| Crystal | System | Functional | Remark | Result |
|---|---|---|---|---|
| gaseous SiCl(OH)3⁻ | doublet, in loosely held pieces, anion of: chlorotrihydroxysilane | ωB97X-D3(BJ) | the ion is at best metastable | silicon–chlorine distance 3.603 angstrom; d_min(Si–O) 1.643 angstrom |
| gaseous SiCl(NHMe)⁺ | doublet, cation of: chloro(methylamido)silicon | ωB97X-D3(BJ) | - | silicon–chlorine distance 1.973 angstrom; silicon–nitrogen distance 1.640 angstrom; chlorine–silicon–nitrogen angle 121 ° |
| product complex (PC) for the ligand exchange RhCl(PF3)2(g) + Si2H6(g) → RhH(PF3)2(g) + SiH3SiH2Cl(g) | singlet | ωB97X-D3(BJ) | - | Si-Cl bond distance (bond that forms during the reaction) 2.06 angstrom; Si-Cl Mayer bond order (bond formed by the reaction) 1.12 |
| reactant complex of the gas-phase reaction HfCpCl3 + cyclo[NHSiH2NHSiH2] → Hf(NHSiH2NHSiH2Cl)CpCl2 | singlet; second reactant: a molecular model of a silazane ring of two Si; surface modeled: silicon nitride | ωB97X-D3(BJ) | - | Si-Cl bond distance (bond that forms during the reaction) 3.35 angstrom; Si-Cl Mayer bond order (bond formed by the reaction) 0.04 |
| gas-phase reaction SiH2Cl2 + N2H4 → SiH2ClNHNH2 + HCl | - | ωB97X-D3(BJ) | - | d(Si-Cl) for the reacting bond of reactant 1 2.04 angstrom; first-reactant Mayer bond order for the Si–Cl bond that undergoes reaction 1.18; net charge on the Si atom in reactant 1 by Hirshfeld partitioning 0.35 e; length of the reacting H–N bond in the second reactant 1.02 angstrom; MBO(H–N) for the reacting bond in the second reactant 0.99 |
| gas-phase protonolysis TS for SiCl4 + H2O2 → SiCl3OOH + HCl | singlet path | ωB97X-D3(BJ) | - | r(Si–Cl) for the bond being broken 2.54 angstrom; Mayer bond order of the breaking Si–Cl bond 0.56; r(H–O) for the bond being broken 1.14 angstrom; Mayer bond order of the breaking H–O bond 0.52; incipient Si–O bond distance 1.79 angstrom; Mayer bond order of the forming Si-O bond 0.89 |
| metathesis reaction SiHCl3 + AlH(CH3)2 → SiH2Cl2 + Al(CH3)2Cl in the gas phase | - | ωB97X-D3(BJ) | - | d(Si-Cl) for the reacting bond of reactant 1 2.03 angstrom; first-reactant Mayer bond order for the Si–Cl bond that undergoes reaction 1.22; net charge on the Si atom in reactant 1 by Hirshfeld partitioning 0.35 e; length of the reacting Al–H bond in the second reactant 1.59 angstrom; MBO(Al–H) for the reacting bond in the second reactant 0.94; Hirshfeld partial charge on the Al atom of the second reactant 0.55 e |
| ligand-exchange channel leading from Si(CH3)3(N(CH3)2) + SiH2Cl2 to SiCl(CH3)2(N(CH3)2) + SiH2ClCH3 in the gas phase | - | ωB97X-D3(BJ) | - | length of the new silicon–chlorine bond in the first reaction product 2.09 angstrom; Si–Cl Mayer bond order in the first product (new bond) 1.10; q_Si (Hirshfeld, product 1) 0.40 e; length of the newly formed Si–C bond in the second product 1.86 angstrom; Mayer bond order of the new Si-C bond in the second product 1.13; Hirshfeld partial charge q(Si) in the second product 0.35 e |
| transition state of the gas-phase reaction SiCl3(CH2CH2CH3) + Si(OH)3(Si(OH)3) → Si(OH)3(SiCl2(CH2CH2CH3)) + SiCl(OH)3 | singlet path; second reactant: a molecular model of an oxygen vacancy, which is an Si-Si bond; surface modeled: silica | ωB97X-D3(BJ) | another of the model's groups binds in the highest saddle, which may lie too low | r(Si–Cl) for the bond being broken 2.78 angstrom; Mayer bond order of the breaking Si–Cl bond 0.31; breaking Si–Si bond length 2.76 angstrom; Mayer bond order of the breaking Si-Si bond 0.29; r_Si–Si (bond being formed) 2.75 angstrom; Mayer bond order of the nascent Si–Si bond 0.41 |
| transition state of the gas-phase ligand metathesis of SiHCl3 with AlH3 yielding SiH2Cl2 and AlH2Cl | singlet path | ωB97X-D3(BJ) | - | r(Si–Cl) for the bond being broken 2.13 angstrom; Mayer bond order of the breaking Si–Cl bond 0.93; r(Al–H) for the bond being broken 1.61 angstrom; Mayer bond order of the breaking Al–H bond 0.71; incipient Si–H bond distance 2.11 angstrom; Mayer bond order of the forming Si-H bond 0.22 |
| product complex that precedes separation into SiCl2(CH3)(CH2CH2CH3) and SiCl(OSiH3)3 in the vapor-phase SiCl3(CH2CH2CH3) + Si(CH3)(OSiH3)3 reaction | singlet; second reactant: a molecular model of a methyl; surface modeled: a low-k organosilicate | ωB97X-D3(BJ) | - | Si-Cl bond distance (bond that forms during the reaction) 2.05 angstrom; Si-Cl Mayer bond order (bond formed by the reaction) 1.11 |
| transition structure for the gas-phase addition of HCl to the OSiH2OSiH2OSiH2 ring to form HOSiH2OSiH2OSiH2Cl | singlet path; second reactant: a molecular model of a siloxane ring of three Si; surface modeled: silica | ωB97X-D3(BJ) | - | incipient Si–Cl bond distance 2.49 angstrom; Mayer bond order of the forming Si-Cl bond 0.58 |
| the gas-phase addition MoOCl4 + SiH2Cl2 → Mo(SiH2ClO)Cl5 | - | ωB97X-D3(BJ) | - | product Si-Cl distance for the bond that was broken 3.78 angstrom; Mayer bond index for the cleaved Si-Cl bond in the product 0.00; product Mo-Cl bond length (bond formed by the reaction) 2.29 angstrom; Mayer bond order of the new Mo-Cl bond in the product 1.15; product Si-O bond length (bond formed by the reaction) 1.69 angstrom; Mayer bond order of the new Si-O bond in the product 0.88 |
| intermediate in the aqueous cleavage of the Si-Cl bond of SiH3-Cl by water (helped by HF) | 3 further explicit waters, etchant at 1 mol/L, associative path; at this point: adduct | B3LYP-D4/C-PCM | - | distance between the central Si and the leaving Cl 2.292 angstrom; Si–O distance to the incoming group 2.015 angstrom; angle between the newly formed bond and the leaving-group bond 178 ° |
| gas-phase reaction SiCl(CH3)3 + Si(O)(OSiH3)2 → Si(CH3)3(OSiCl(OSiH3)2) | second reactant: a molecular model of a silanone, which is an Si=O; surface modeled: silica | ωB97X-D3(BJ) | - | d(Si-Cl) for the reacting bond of reactant 1 2.08 angstrom; first-reactant Mayer bond order for the Si–Cl bond that undergoes reaction 1.09; net charge on the Si atom in reactant 1 by Hirshfeld partitioning 0.39 e |
| first-order saddle point on the gas-phase potential energy surface for MoCl5 + Si(OH)(OSiH3)3 → Mo(OH)Cl4 + SiCl(OSiH3)3 | doublet path; second reactant: a molecular model of a lone silanol; surface modeled: silica | ωB97X-D3(BJ) | - | incipient Si–Cl bond distance 2.33 angstrom; Mayer bond order of the forming Si-Cl bond 0.58 |
| the gas-phase reaction SiCl3(CH2CH2CH3) + Si(NH2)(OSiH3)3 → Si(OSiH3)3(NHSiCl2(CH2CH2CH3)) + HCl | second reactant: a molecular model of an amino group on oxide; surface modeled: silicon oxynitride | ωB97X-D3(BJ) | - | d(Si-Cl) for the reacting bond of reactant 1 2.04 angstrom; first-reactant Mayer bond order for the Si–Cl bond that undergoes reaction 1.20; net charge on the Si atom in reactant 1 by Hirshfeld partitioning 0.36 e; length of the reacting H–N bond in the second reactant 1.01 angstrom; MBO(H–N) for the reacting bond in the second reactant 0.93 |
| gaseous SiCl(OMe)⁻ | doublet, anion of: chloro(methoxo)silicon | ωB97X-D3(BJ) | - | silicon–chlorine distance 2.275 angstrom; silicon–oxygen distance 1.713 angstrom; chlorine–silicon–oxygen angle 98 ° |
| gas-phase reaction SiCl(CH3)3 + cyclo[NHSiH2NHSiH2] → Si(CH3)3(cyclo[NSiH2NHSiH2]) + HCl | second reactant: a molecular model of a silazane ring of two Si; surface modeled: silicon nitride | ωB97X-D3(BJ) | - | d(Si-Cl) for the reacting bond of reactant 1 2.08 angstrom; first-reactant Mayer bond order for the Si–Cl bond that undergoes reaction 1.09; net charge on the Si atom in reactant 1 by Hirshfeld partitioning 0.39 e |
| gas-phase silyl-transfer TS leading from the reactants CuCl and Si2H6 to the products Cu(SiH3) and SiH3Cl | singlet path | ωB97X-D3(BJ) | - | incipient Si–Cl bond distance 2.51 angstrom; Mayer bond order of the forming Si-Cl bond 0.46 |
| first transition state in the aqueous cleavage of the Si-Cl bond of Si(OH)3-Cl by acid hydrolysis with H3O⁺ | 3 further explicit waters, etchant at 1 mol/L, associative path; at this point: Si-O forms | B3LYP-D4/C-PCM | - | distance between the central Si and the leaving Cl 2.135 angstrom; magnitude of the imaginary vibrational frequency 166 cm^-1; Si···O distance for the bond being formed 2.287 angstrom; ∠(forming bond, bond to LG) 178 ° |
| gaseous SiCl3(NMe2)⁺ | doublet, cation of: trichloro(dimethylamino)silane | ωB97X-D3(BJ) | - | central atom–ligand distance d(Si–Cl) 1.989 angstrom; silicon–nitrogen distance 1.834 angstrom; ∠Cl–Si–Cl 114 °; min ∠Cl-Si-N 104 °; θ_max(Cl–Si–N) 107 ° |
| gas-phase reaction SiCl(CH3)3 + Si(OH)(NH2)3 → Si(CH3)3(OSi(NH2)3) + HCl | second reactant: a molecular model of a silanol on nitride; surface modeled: silicon nitride | ωB97X-D3(BJ) | - | d(Si-Cl) for the reacting bond of reactant 1 2.08 angstrom; first-reactant Mayer bond order for the Si–Cl bond that undergoes reaction 1.09; net charge on the Si atom in reactant 1 by Hirshfeld partitioning 0.39 e; length of the reacting H–O bond in the second reactant 0.96 angstrom; MBO(H–O) for the reacting bond in the second reactant 0.94 |
| metathesis reaction MoOCl4 + Si2H6 → MoH(O)Cl3 + SiH3SiH2Cl in the gas phase | - | ωB97X-D3(BJ) | - | length of the newly formed Si–Cl bond in the second product 2.06 angstrom; Mayer bond order of the new Si-Cl bond in the second product 1.11; Hirshfeld partial charge on Si at the reaction center of the second product 0.25 e |
| encounter complex for gas-phase formation of Al(N(CH3)2)(CH3)2 and SiH3Cl from Al(CH3)2Cl and SiH3N(CH3)2 by ligand exchange | singlet | ωB97X-D3(BJ) | - | Si-Cl bond distance (bond that forms during the reaction) 3.25 angstrom; Si-Cl Mayer bond order (bond formed by the reaction) 0.07 |
| transition state of the gas-phase oxidative addition Ru(C2H5)Cp(CO) + SiH2Cl2 → Ru(SiH2Cl)(C2H5)CpCl(CO) | singlet path | ωB97X-D3(BJ) | - | r(Si–Cl) for the bond being broken 2.14 angstrom; Mayer bond order of the breaking Si–Cl bond 0.87; incipient Ru–Si bond distance 2.70 angstrom; Mayer bond order of the forming Ru-Si bond 0.35; incipient Ru–Cl bond distance 2.42 angstrom; Mayer bond order of the forming Ru-Cl bond 0.51 |
| an intermediate of the gas-phase reaction HCl + Si(NH2)4 → NH3 + SiCl(NH2)3 | singlet, whose only reacting bonds are the old Si-N and the new H-N; second reactant: a molecular model of an amino group; surface modeled: silicon nitride | ωB97X-D3(BJ) | - | Si-Cl bond distance (bond that forms during the reaction) 3.40 angstrom; Si-Cl Mayer bond order (bond formed by the reaction) 0.11 |
| encounter complex for gas-phase conversion of SiCl(CH3)3 and AlH3 into SiH(CH3)3 and AlH2Cl by ligand exchange | singlet | ωB97X-D3(BJ) | - | distance between the Si and Cl atoms whose bond is broken in the reaction 2.14 angstrom; Mayer bond order (MBO) of the Si–Cl bond cleaved during the reaction 0.87; distance between the Al and H atoms whose bond is broken in the reaction 1.60 angstrom; Mayer bond order (MBO) of the Al–H bond cleaved during the reaction 0.92; Si-H bond distance (bond that forms during the reaction) 3.40 angstrom; Si-H Mayer bond order (bond formed by the reaction) 0.00 |
| gas-phase addition pathway from RuO4 + SiH2Cl2 to RuO3(SiH2ClO)Cl | - | ωB97X-D3(BJ) | a species has a lower, rearranged form | product Si-Cl distance for the bond that was broken 5.38 angstrom; Mayer bond index for the cleaved Si-Cl bond in the product 0.00; product Ru-Cl bond length (bond formed by the reaction) 2.35 angstrom; Mayer bond order of the new Ru-Cl bond in the product 0.97; product Si-O bond length (bond formed by the reaction) 1.64 angstrom; Mayer bond order of the new Si-O bond in the product 1.11 |
| RhCl(PF3)···SiH2Cl2 precursor complex on the gas-phase oxidative-addition pathway to Rh(SiH2Cl)Cl2(PF3) | triplet | ωB97X-D3(BJ) | - | distance between the Si and Cl atoms whose bond is broken in the reaction 2.02 angstrom; Mayer bond order (MBO) of the Si–Cl bond cleaved during the reaction 1.24; Rh-Si bond distance (bond that forms during the reaction) 2.30 angstrom; Rh-Si Mayer bond order (bond formed by the reaction) 0.71; Rh-Cl bond distance (bond that forms during the reaction) 3.80 angstrom; Rh-Cl Mayer bond order (bond formed by the reaction) 0.02 |
| encounter complex for gas-phase conversion of SiCl(CH3)3 and BH3 into SiH(CH3)3 and BH2Cl by ligand exchange | singlet | ωB97X-D3(BJ) | - | distance between the Si and Cl atoms whose bond is broken in the reaction 2.12 angstrom; Mayer bond order (MBO) of the Si–Cl bond cleaved during the reaction 0.92; distance between the B and H atoms whose bond is broken in the reaction 1.20 angstrom; Mayer bond order (MBO) of the B–H bond cleaved during the reaction 0.95; Si-H bond distance (bond that forms during the reaction) 3.14 angstrom; Si-H Mayer bond order (bond formed by the reaction) 0.00 |
| encounter complex for gas-phase conversion of AlCl3 and Si2H6 into AlHCl2 and SiH3SiH2Cl by ligand exchange | singlet | ωB97X-D3(BJ) | - | Si-Cl bond distance (bond that forms during the reaction) 3.44 angstrom; Si-Cl Mayer bond order (bond formed by the reaction) 0.03 |